First-principles data

HfPdCuSi2 [I-4m2], (100) surface, 7.5 Å film by r2SCAN+D3(BJ)-ATM+SOC (remark: doubtful: it includes the strain energy of another functional's geometry) -> γ_surf 2.17 J m⁻²
(010)-oriented K₂HgTe₂ surface [#12], 10.6 Å film by HISS (remark: doubtful: it includes the strain energy of another functional's geometry) -> γ_surf 0.11 J m⁻²
Pb4SnSeTe4 [R-3m], (11-20) surface, 6.7 Å film by PET-OMat-S (machine-learned potential) -> γ_surf 0.40 J m⁻²
(010)-oriented InGaAl₂N₄ surface [#12], 6.0 Å film by r2SCAN+D4 -> γ_surf 2.43 J m⁻²
(100)-oriented VCo₅ surface [#65], 8.7 Å film by SCAN+rVV10 (remark: doubtful: it includes the strain energy of another functional's geometry) -> γ_surf 2.71 J m⁻²
(100)-oriented NaPSe₃ surface [#2], 5.9 Å film by r²SCAN -> γ_surf 0.13 J m⁻²
Pd2Ag7 [P-31m], (10-10) surface, 4.3 Å film by EAM (force field) -> γ_surf 1.29 J m⁻²
(11-20)-oriented InAlAs₂ surface [#156], 12.4 Å film by r²SCAN -> γ_surf 0.58 J m⁻²
(110)-oriented Pb₂SeTe surface [#129], 9.4 Å film by GGA-PBEsol -> γ_surf 0.22 J m⁻²
(100)-oriented MgNi₂P₂ surface [#139], 7.6 Å film by HSE (remark: doubtful: it includes the strain energy of another functional's geometry) -> γ_surf 1.12 J m⁻²
(100)-oriented In₂Al₃P₂As₃ surface [#5], 18.2 Å film by GGA-PBEsol -> γ_surf 1.01 J m⁻²
(11-20)-oriented Sr₂PdAl surface [#160], 8.7 Å film by HSE03 (remark: doubtful: it includes the strain energy of another functional's geometry) -> γ_surf 0.61 J m⁻²